Simulation summary

Ge6 Sn1 [P-1, #2], neutral missing Ge atom (v_Ge) (site 4 of 6), 28-atom cell, Ge-rich by PET-OMAD-S (machine-learned potential) (remark: doubtful: a label or description may not fit the structure that was computed) → E_f 1.3 eV
Ac1 Be1 Ge1 H1 [P3m1, #156], neutral missing H atom (v_H), 36-atom cell, from the pure elements by SevenNet-l3i5 (machine-learned potential) → E_f 0.4 eV